Formula, Symmetry, System, Method, Calculated band gap [eV], experiment
Hg2STe, P3m1, "biaxial ε∥ = +0.5%, (0001) plane", HSE06, 0.00, -
HgS2Te2Zn3, P3m1, "biaxial ε∥ = -0.5%, (0001) plane", PBEsol, 0.00, -
silver aluminum telluride (AgAlTe2), Pm, -, PBEsol, 0.00, "AgAlTe2 (chalcopyrite, I-42d): band gap = 2.27 eV (direct)"
CdGe2I6, P-3m1, +1.5% shear strain between [11-20] and [1-100], HSE06@PBE, 2.47, -
fluorite-type cobalt disilicide, Fm-3m, "ε_biax = -3% in the (001) plane, all other strains zero", rSCAN, 0.00, -
RuCo2Si6, P-3m1, +1.5% uniaxial strain along [0001], PBEsol, 0.00, -
Al4As2PSb, Pm, uniaxial strain ε = +0.75% along [001], PBEsol+D3(BJ), 0.51, -
LaO8ScTa2, Cm, -, r2SCAN, 3.92, -